Calculated properties

One impact of a neutral 35 eV Ar atom on bare amorphous Al2O3 (incident along the normal, aimed at a point 0.1 Å from the middle of the widest gap between the top atoms, on a line that passes 0.60 Å from O 1.6 Å below the top and 1.78 Å from Al 1.7 Å below the top, slab at 0 K, depths below the host's highest atom, negative above it) was studied in r²SCAN molecular dynamics (remark: one trajectory, not a mean; a learned potential made the glass), where its E<sub>k</sub>(slab) after 1 fs equals 0.00 eV, its E<sub>k</sub>(slab) after 6 fs equals 0.00 eV, its E<sub>k</sub>(slab) after 11 fs equals 0.05 eV, its E<sub>k</sub>(slab) after 16.1 fs equals 1.77 eV, its E<sub>k</sub>(slab) after 18.3 fs equals 4.61 eV and its E<sub>k</sub>(slab) after 23 fs equals 11.99 eV.